Simulation summary

Br-precovered Mo(110) (5.3 Br per nm²) with adsorbed CHOH, simulation cell of 1.12 nm² in the surface plane by rev-vdW-DF2 (remark: the layer rearranges into a higher form than its reference, and a lower one may exist; an adsorbed state may be short-lived) → minimum adsorbate–surface C–Mo distance 2.19 Å, minimum adsorbate–surface H–Mo distance 1.85 Å, intra-adsorbate C–H bond length 1.21 Å, intra-adsorbate C–O bond length 1.39 Å, intra-adsorbate O–H bond length 0.98 Å